DFT results

Calculations on CoPSe [Pbca] with HSE06 with spin-orbit coupling where it matters, averaged at 300 K yield a ⟨mh*⟩ (HSE06) of 0.45 m0. Calculations on GaAgGeSe4 [I-4] (carriers: holes) with HSE06 with spin-orbit coupling where it matters, averaged at 300 K, over all directions yield a ⟨mh*⟩ (HSE06) of 1.016 m0.